| formula | space group | system | theory | remark | result |
|---|---|---|---|---|---|
| CuV5O12 | C2 | - | r2SCAN+U | - | formation enthalpy -2.2 eV per atom |
| HgAsP | R3m | (11-20) slab | r2SCAN+rVV10 | perhaps lowered by a distortion | E_surf 0.7 J/m2 |
| BeSiAsP | Cc | - | r2SCAN+rVV10 | - | volumetric mass density 3.36 g/cm³; energy relative to the most stable decomposition products 3 meV atom⁻¹; cohesive energy Ec 4.20 eV per atom |
| GeSi3 | I-42d | - | an independent-particle absorption spectrum (r2SCAN, shifted to G0W0's gap) | - | computed offset of the absorption edge above Eg 1.50 eV; 589 nm birefringence 0.004; real refractive index (589 nm) 3.78 |
| FeCo3 | Pm-3m | - | r2SCAN, at 300 K with vibrations | - | phonon-corrected volume V at 300 K from the r2SCAN meta-GGA 11.19 Å^3/atom |
| K4GeSe4 | Pnma | - | r2SCAN+rVV10 | - | average volume per atom 32 Å^3/atom |
| K3Pt4Pb4 | I-43m | - | DFT (r2SCAN) | - | magnetic moment 0.0 μB/atom |
| NiInSb | F-43m | - | DFT (LDA) | - | magnetic moment 0.0 μB/atom |
| Na2MgTe2 | Ibam | temperature: 300, mass of: Na, mass: 39.1 | Boltzmann equation in r2SCAN+rVV10, with Na's mass set to 39.1 | - | mean relative phonon linewidth at 300 K (BTE, r2SCAN, one element's mass changed) 11.23 % |
| Cu2Sb-type MnAlGe | P4/nmm | - | DFT (r2SCAN) | - | bulk modulus B0 110 GPa |
| Cu5Zn2Ge | I4/mmm | - | DFT (r2SCAN) | - | formation enthalpy 0.0 eV per atom |
| GaAlI4 | Pnna | - | a calculation of effective masses (r2SCAN on HSE06's structure, without spin-orbit coupling) | - | separation ΔE between the top valence band and the next lower band at the hole band edge 0.11 eV |
| FeTi2O5 | Cmcm | temperature: 166 | Boltzmann equation in r2SCAN+U | - | mean phonon Γ/ω at 166 K (r2SCAN+U BTE) 1.41 %; κC/(κP + κC) at T = 166 K (r2SCAN+U phonon BTE) 2.07 % |
| FeCo5 | Cmmm | - | DFT (r2SCAN) | - | bulk modulus B0 205 GPa |
| PaOI2 | R3m | - | r2SCAN+rVV10 | - | modulus of rigidity 22 GPa; modulus of elasticity 56 GPa |
| β-VTeO4 | - | - | HSE06, on the structure from r2SCAN+U, of the electrons alone, at long wavelengths | - | optical anisotropy Δn 0.135; refractive index n 2.058 |
| wurtz-stannite Ag2CdGeS4 | - | - | r2SCANh | - | high-frequency dielectric constant 5.78; lowest zone-center optical phonon frequency 30 cm⁻¹; highest Γ-point phonon frequency including LO–TO splitting 413 cm⁻¹ |
| orthoenstatite-type MgGeO3 | - | (021) slab | DFT (r2SCAN) | - | ionization potential 7.3 eV |
| LuHgIn | P-62m | - | r2SCAN, with independent particles | - | extinction coefficient k of the film at 365 nm 3.53; 365 nm refractive index (RI) of the film 2.13 |
| Sc2SnO | Pnma | - | DFT (r2SCAN) | - | maximum local magnetic moment 0.19 μB; spontaneous magnetization 0.05 T; absolute DOS spin polarization at EF 58 % |
| Y6MnBi2 | P-62m | (11-20) slab | DFT (r2SCAN) | - | E_surf 0.9 J/m2 |
| Nb5Al2C3 | R-3m | - | optB88-vdW | - | computed band-gap energy 0.0 eV |
| In2GeTe | I-42d | - | TASK | - | computed TASK band gap indirectness (E_dir − Eg) 0.00 eV |
| YGaTe2 | P21/m | - | DFT (r2SCAN) | - | high-frequency dielectric constant ε∞ (r2SCAN) 15.95 |